Calculated properties

The reaction O-H* + Ru(acac)3 → O-Ru(acac)2* + Hacac (Ru(acac)3 = tris(acetylacetonato)ruthenium) at a full inhibitor layer of acetic acid (bound by AcOH + OH* → C2H3O2* + H2O; 0.7 per nm²) on methyl-functionalized amorphous SiO2 (model of SiOCH) with 2.8 Si-CH3/nm² and 1.4 OH/nm² (1.45 nm² supercell) was studied in HSE06-D3(BJ)//r²SCAN+rVV10 (remark: not checked against measurements; crowded by its periodic images; one patch of a glass that a learned potential made; the slab may have a lower form), where its energy barrier with respect to the adsorbed state equals 2.51 eV.